Calculated properties

| crystal | method | remark | result |
|---|---|---|---|
| isolated Co adatom on Cu(111) with 25% Ti in the top layer | transition-state theory on r2SCAN+rVV10 | not checked against measurements; the adatom is metastable, as it's lower once it enters or rearranges the surface; functionals disagree on its spin; the added element's arrangement is assumed | rate per path of hopping in the easiest direction (25 °C) 1.5e+09 s⁻¹; rate per path of hopping in the easiest direction (100 °C) 6.5e+09 s⁻¹; rate per path of hopping in the easiest direction (250 °C) 3.4e+10 s⁻¹; rate per path of hopping in the easiest direction (400 °C) 8.7e+10 s⁻¹ |
| one Ir ad-atom on Ir(111) covered by 1.0 ML of pseudomorphic Cu | transition-state theory on PBEsol with r2SCAN+rVV10's prefactor | not checked against measurements; it's partly embedded in the top layer; the added element's arrangement is assumed | rate per path of hopping in the easiest direction (25 °C) 4.5 s⁻¹; rate per path of hopping in the easiest direction (100 °C) 1200 s⁻¹; rate per path of hopping in the easiest direction (250 °C) 750000 s⁻¹; rate per path of hopping in the easiest direction (400 °C) 2.6e+07 s⁻¹ |
| one adsorbed Al atom on an Mg(0001) substrate | transition-state theory on RPBE with r2SCAN+rVV10's prefactor | the same calculation in r2SCAN+rVV10 missed its lab check on barriers; only a scale, as the barrier is under 3 kT | rate per path of hopping in the easiest direction (25 °C) 1.7e+12 s⁻¹; rate per path of hopping in the easiest direction (100 °C) 1.8e+12 s⁻¹; rate per path of hopping in the easiest direction (250 °C) 2e+12 s⁻¹; rate per path of hopping in the easiest direction (400 °C) 2e+12 s⁻¹ |
| isolated Ni_ad on Au(111) (biaxial tension, ε = 3%) | transition-state theory on PBEsol with r2SCAN+rVV10's prefactor | not checked against measurements; functionals disagree on its spin | rate per path of hopping in the easiest direction (25 °C) 5.1e+09 s⁻¹; rate per path of hopping in the easiest direction (100 °C) 1.9e+10 s⁻¹; rate per path of hopping in the easiest direction (250 °C) 8.8e+10 s⁻¹ |
| lone Ni adatom on 1.5% biaxially compressed W(110) | transition-state theory on r2SCAN+rVV10 | not checked against measurements | rate per path of hopping in the easiest direction (25 °C) 3400 s⁻¹; rate per path of hopping in the easiest direction (100 °C) 180000 s⁻¹; rate per path of hopping in the easiest direction (250 °C) 1.6e+07 s⁻¹; rate per path of hopping in the easiest direction (400 °C) 1.9e+08 s⁻¹ |
| one adsorbed Ni atom on an Zn(0001) substrate | transition-state theory on RPBE | the same calculation in r2SCAN+rVV10 missed its lab check on barriers; the adatom is partly embedded, or the surface buckles under it; the prefactor is assumed, and may be tenfold off; only a scale, as the barrier is under 3 kT | rate per path of hopping in the easiest direction (250 °C) 1e+12 s⁻¹; rate per path of hopping in the easiest direction (400 °C) 2.2e+12 s⁻¹ |
| one adsorbed Ni atom on an Rh(110) substrate | transition-state theory on PBEsol | the same calculation in r2SCAN+rVV10 missed its lab check on barriers | rate per path of hopping in the easiest direction (25 °C) 1400 s⁻¹; rate per path of hopping in the easiest direction (100 °C) 100000 s⁻¹; rate per path of hopping in the easiest direction (250 °C) 1.2e+07 s⁻¹; rate per path of hopping in the easiest direction (400 °C) 1.8e+08 s⁻¹ |
| single Cu adatom on monolayer h-BN under 3% of biaxial tension | transition-state theory on HSE06//r2SCAN+rVV10 with r2SCAN+rVV10's prefactor | the same calculation in r2SCAN+rVV10 missed its lab check on barriers | rate per path of hopping in the easiest direction (25 °C) 7.5e+10 s⁻¹ |
| single W adatom on a coherently strained Mo bilayer on a substrate of Ta(110) | transition-state theory on r2SCAN+rVV10 | not checked against measurements; the added element's arrangement is assumed | rate per path of hopping in the easiest direction (25 °C) 0.037 s⁻¹; rate per path of hopping in the easiest direction (100 °C) 22 s⁻¹; rate per path of hopping in the easiest direction (250 °C) 32000 s⁻¹; rate per path of hopping in the easiest direction (400 °C) 1.8e+06 s⁻¹ |
| one adsorbed Cu atom on an Nb(100) substrate | transition-state theory on PBEsol with r2SCAN+rVV10's prefactor | the same calculation in r2SCAN+rVV10 missed its lab check on barriers | rate per path of hopping in the easiest direction (25 °C) 0.64 s⁻¹; rate per path of hopping in the easiest direction (100 °C) 220 s⁻¹; rate per path of hopping in the easiest direction (250 °C) 180000 s⁻¹; rate per path of hopping in the easiest direction (400 °C) 7.2e+06 s⁻¹ |
| isolated Ge atom adsorbed on a bare, distorted cubic TaN(100) slab | transition-state theory on rev-vdW-DF2 | the same calculation in r2SCAN+rVV10 missed its lab check on barriers; a soft, vacancy-free slab, unlike the real crystal | rate per path of hopping in the easiest direction (25 °C) 0.016 s⁻¹; rate per path of hopping in the easiest direction (100 °C) 11 s⁻¹; rate per path of hopping in the easiest direction (250 °C) 20000 s⁻¹; rate per path of hopping in the easiest direction (400 °C) 1.2e+06 s⁻¹ |
| isolated Ti_ad on Mo(110) (biaxial tension, ε = 3%) | transition-state theory on PBEsol with r2SCAN+rVV10's prefactor | not checked against measurements | rate per path of hopping in the easiest direction (25 °C) 2e+07 s⁻¹; rate per path of hopping in the easiest direction (100 °C) 2.1e+08 s⁻¹; rate per path of hopping in the easiest direction (250 °C) 3.3e+09 s⁻¹; rate per path of hopping in the easiest direction (400 °C) 1.5e+10 s⁻¹ |